First-principles data

RhIr7 in Fm-3m by a learned potential, in random cells that it relaxed and DFT didn't → ordering energy by a learned potential, in cells that it relaxed and DFT didn't -2 meV per atom
rhombohedral zinc indium gallium oxide (ZnInGaO4) in R3m, pair: Ga Zn by a learned potential, in random cells that it relaxed and DFT didn't → ordering energy by a learned potential, in cells that it relaxed and DFT didn't 0.0 meV per atom
rhombohedral hafnium zirconium nitride (Hf2ZrN2) in R-3m, pair: Hf Zr by a learned potential, in random cells that it relaxed and DFT didn't → ordering energy by a learned potential, in cells that it relaxed and DFT didn't 4 meV per atom
hexagonal La-Ni-Rh compound LaNi2Rh3 in P6/mmm, pair: Ni Rh by a learned potential, in random cells that it relaxed and DFT didn't → ordering energy by a learned potential, in cells that it relaxed and DFT didn't 55 meV per atom
trigonal cobalt aluminum germanide (Co2AlGe2) in P-3m1, pair: Al Ge by a learned potential, in random cells that it relaxed and DFT didn't → ordering energy by a learned potential, in cells that it relaxed and DFT didn't -4 meV per atom
ZnInAsTe in R3m, pair: In Zn by a learned potential, in random cells that it relaxed and DFT didn't → ordering energy by a learned potential, in cells that it relaxed and DFT didn't 54 meV per atom